- Rb2GeSe3 (C2/m), +3% biaxial strain in the (001) plane, other dimensions held: PET-OMat-S (machine-learned potential) energy relative to the unstrained structure 5.195 meV per atom, ⟨σ_∥⟩ (tension positive) 0.675 GPa
- Si3Ge2Sn (P3m1), +0.75% uniaxial strain along [1-100]: DFT-LDA energy relative to the unstrained structure 0.258 meV per atom, applied uniaxial stress (σ > 0 for tension) 0.752 GPa
- In2CS (P3m1, #156), (0001) biaxial strain, ε_∥ = +2%, ε_⊥ = 0: DFT (PBE) energy relative to the unstrained structure 8.646 meV per atom, ⟨σ_∥⟩ (tension positive) 3.213 GPa
- LaRu3Si2 (P6/mmm, #191), (0001) in-plane biaxial strain of -1.2%: PET-OMAD-S (machine-learned potential) energy relative to the unstrained structure 5.184 meV per atom, ⟨σ_∥⟩ (tension positive) -3.503 GPa
- brucite MgH2O2, [0001]–[1-100] shear strain: +6.75%: PBE+D3(BJ) energy relative to the unstrained structure 3.108 meV per atom, shear stress 1.792 GPa
- ZrS2, two-dimensional structure, uniaxially strained by -0.75% along a shortest lattice vector: GFN1-xTB (tight binding) energy relative to the unstrained structure 0.338 meV per atom, 2D uniaxial stress σ (positive in tension) -0.351 N/m
- In2Ga2SSe3 (P3m1, #156), uniaxially strained by -2% along [11-20]: r2SCAN+D4 (remark: doubtful: it includes the strain energy of another functional's geometry) energy relative to the unstrained structure 2.268 meV per atom
- DyLaRu6C4 (P6/mmm), +2.4% biaxial strain in the (11-20) plane: DFT (PBE) (remark: doubtful) energy relative to the unstrained structure 19.73 meV per atom
- tetragonal CsO2 (I4/mmm), -3.6% biaxial strain in the (001) plane, other dimensions held: PET-OMAD-S (machine-learned potential) energy relative to the unstrained structure 12.71 meV per atom, ⟨σ_∥⟩ (tension positive) -2.873 GPa
- rock-salt PbTe (Fm-3m), -1% uniaxial strain along [001]: DFT (PBE) energy relative to the unstrained structure 1.207 meV per atom, applied uniaxial stress (σ > 0 for tension) -1.106 GPa
- cubic BaTiO3 (Pm-3m), +3% biaxial strain in the (110) plane, other dimensions held: DFT (PBE) energy relative to the unstrained structure 26.88 meV per atom, ⟨σ_∥⟩ (tension positive) 10.29 GPa
- SiGe (P3m1, #156), (11-20) in-plane biaxial strain of -3%: DFT (PBEsol) (remark: doubtful) energy relative to the unstrained structure 22.28 meV per atom
- TiNbCN (Cm, #8), (001) in-plane biaxial strain of -0.75%: PET-MAD-S 1.6 (machine-learned potential) energy relative to the unstrained structure 1.717 meV per atom, ⟨σ_∥⟩ (tension positive) -3.505 GPa
- CrTiNbN3 (P-3m1, #164), under uniaxial strain of +3.6% in the [0001] direction, other dimensions fixed: PET-OMat-S (machine-learned potential) energy relative to the unstrained structure 11.76 meV per atom, applied uniaxial stress (σ > 0 for tension) 10.81 GPa
- Hg3AsSe4I, two-dimensional structure, under an in-plane biaxial strain of +0.5%: DFT-LDA energy relative to the unstrained structure 0.284 meV per atom, average in-plane stress (tensile positive) 0.150 N/m
- MnCoNi6 (P4/mmm, #123), (001) in-plane biaxial strain of -1.6%: MEAM (force field) energy relative to the unstrained structure 4.291 meV per atom, ⟨σ_∥⟩ (tension positive) -3.970 GPa
- Sc3AlN4 (Cmmm), +2% uniaxial strain along [001]: DFT-LDA energy relative to the unstrained structure 5.073 meV per atom, applied uniaxial stress (σ > 0 for tension) 7.969 GPa
- brookite TiO2 (Pbca), +2.4% biaxial strain in the (001) plane, other dimensions held: rigid-ion Morse (force field) energy relative to the unstrained structure 17.50 meV per atom, ⟨σ_∥⟩ (tension positive) 10.31 GPa
- Al3AsSb2 (P3m1, #156), [0001]–[1-100] shear strain: +4.5%: DFT (PBE) energy relative to the unstrained structure 5.218 meV per atom, shear stress 1.327 GPa
- InN, (11-20) in-plane biaxial strain of -0.5%: GFN1-xTB (tight binding) energy relative to the unstrained structure 0.348 meV per atom, ⟨σ_∥⟩ (tension positive) -0.649 GPa
- La2InAl2Sb (Imm2, #44), (001) in-plane biaxial strain of -1%: r2SCAN meta-GGA energy relative to the unstrained structure 1.948 meV per atom, ⟨σ_∥⟩ (tension positive) -1.153 GPa
- InAl7N8 (P3m1), -2% biaxial strain in the (10-10) plane: MACE-MPA-0+D3(BJ) (machine-learned potential) energy relative to the unstrained structure 9.707 meV per atom, ⟨σ_∥⟩ (tension positive) -7.371 GPa
- Bi2Sb2S3Te3 (Cm), +1.5% uniaxial strain along [010]: PBE+D3(BJ) energy relative to the unstrained structure 1.172 meV per atom, applied uniaxial stress (σ > 0 for tension) 0.880 GPa
- CoCuAl5 (Cm, #8), (010) in-plane biaxial strain of +0.5%: PET-OMat-S (machine-learned potential) energy relative to the unstrained structure 0.292 meV per atom, ⟨σ_∥⟩ (tension positive) 0.677 GPa
- In3GaTeSe3 (P3m1, #156), (0001) biaxial strain, ε_∥ = +2.4%, ε_⊥ = 0: PBE+D3(BJ) energy relative to the unstrained structure 7.095 meV per atom, ⟨σ_∥⟩ (tension positive) 1.751 GPa
- MgZn3O4 (Amm2), -1.6% uniaxial strain along [010]: DFT (PBEsol) energy relative to the unstrained structure 1.157 meV per atom, applied uniaxial stress (σ > 0 for tension) -1.859 GPa
- YSi2NbO8 (I-4, #82), (100) in-plane biaxial strain of +0.75%: SevenNet-0+D3(BJ) (machine-learned potential) energy relative to the unstrained structure 1.018 meV per atom, ⟨σ_∥⟩ (tension positive) 2.123 GPa
- CdI2-type HfSe2, [11-20]–[0001] shear strain: +1.5%: PET-MAD-S 1.6+D3(BJ) (machine-learned potential) energy relative to the unstrained structure 0.197 meV per atom, shear stress 0.157 GPa
- TiCoCu2 (P4mm, #99), (001) biaxial strain, ε_∥ = +1.5%, ε_⊥ = 0: EAM (force field) (remark: doubtful: it relaxed to a cell whose proportions differ from the given one's by over 8%) energy relative to the unstrained structure 4.010 meV per atom, ⟨σ_∥⟩ (tension positive) 3.122 GPa
- ScTlS2 (P6_3/mmc, #194), (10-10) in-plane biaxial strain of -1%: DFT (PBEsol) energy relative to the unstrained structure 1.648 meV per atom, ⟨σ_∥⟩ (tension positive) -1.206 GPa
- KLaSn2O6 (P4/mmm), -1.5% uniaxial strain along [001]: SevenNet-l3i5+D3(BJ) (machine-learned potential) energy relative to the unstrained structure 2.499 meV per atom, applied uniaxial stress (σ > 0 for tension) -4.039 GPa
- GeSiO4 (Cmmm), +3% shear strain between [010] and [100]: rigid-ion Morse (force field) energy relative to the unstrained structure 3.659 meV per atom, shear stress 4.385 GPa